Simulation summary

According to HSE06, Sb on S's site in zinc-blende CdS (F-43m) has a d_NN(Sb–S) at q = +5 of 2.44 Å, a Sb dopant offset from the lattice site at q = +5 of 2.06 Å, a d_NN(Sb–S) at q = +3 of 2.48 Å, a Sb dopant offset from the lattice site at q = +3 of 1.53 Å, a d_NN(Sb–S) at q = +1 of 2.53 Å and a Sb dopant offset from the lattice site at q = +1 of 0.72 Å.
At the HSE06 level, substitutional Sb on the S site (SbS) in sphalerite (ZnS) shows a d_NN(Sb–S) at q = +3 of 2.58 Å, a Sb dopant offset from the lattice site at q = +3 of 1.18 Å, a d_NN(Sb–Zn) at q = +2 of 2.78 Å, a Sb dopant offset from the lattice site at q = +2 of 0.02 Å, a d_NN(Sb–Zn) at q = +1 of 2.56 Å and a Sb dopant offset from the lattice site at q = +1 of 0.07 Å.